Simulation summary

[r²SCAN+rVV10] cubic HfO2 (110) (distorted by relaxation) on an Al (110) substrate (remark: this method missed its lab check): electronic permittivity of the film along the normal = 4.65
[r²SCAN with hybrid band edges] GaN/a-Ta0.7Zr0.3O2.35 interface (remark: a learned potential made the glass): hole barrier = 1.093 eV